We ran DFT-r2SCAN on WPd$_6$Ga (space group P4/mmm, #123) and found that its worst-axis ρ$_{0λ}$ is 32.1 ×10⁻¹⁶ Ω m² and its current spin polarization is 30 %. When CoTaTe2 (space group P21/c) is calculated with DFT-r2SCAN (remark: With all its spins parallel, the crystal lies 21 meV per spin above this order in r2SCAN+rVV10, which is far less than in the model. So its spins don't follow the model, and none of these values can be relied on), the average spin moment m$_s$ per Co site including the moments it induces is 0.63 μB.